Simulation summary

alpha-Al2O3 in R-3c, No. 167, Ge_Al-La_Al pair, charge +2, spin 1/2, about C1 symmetry, nucleus: Al with 6 O at 1.78 to 2.03 Å, 1.99 Å from the atom with the most spin by r2SCAN on HSE06 geometries => ²⁷Al nuclear quadrupole coupling constant (NQCC) -5.35 MHz, atomic spin population (Voronoi partitioning) -0.006 electrons
wurtzite AlN in P63mc, B on Al's site next to Zr on Al's site, charge -1, spin 1, about Cs symmetry, nucleus: Al with 4 N at 1.87 to 1.90 Å, 5.39 Å from the atom with the most spin, mean of 2 alike by r2SCAN on HSE06 geometries (remark: sensitive to the k-mesh) => ²⁷Al nuclear quadrupole coupling constant (NQCC) 2.08 MHz, atomic spin population (Voronoi partitioning) 0.010 electrons
h-BN, Al_B-O_N pair, at the measured lattice, charge 0, spin 1/2, about Cs symmetry, nucleus: Al with 3 N at 1.78 to 2.26 Å and 1 O at 1.88 Å, part of the defect, 2.34 Å from the atom with the most spin by hybrid DFT (HSE06) => ²⁷Al nuclear quadrupole coupling constant (NQCC) 18.3 MHz, EFG asymmetry parameter η 0.03, atomic spin population (Voronoi partitioning) 0.264 electrons, atomic s spin population ρ_s (PAW sphere) 0.056 electrons, p-orbital spin population in the atom's PAW sphere 0.074 electrons, d-orbital spin population in the atom's PAW sphere 0.013 electrons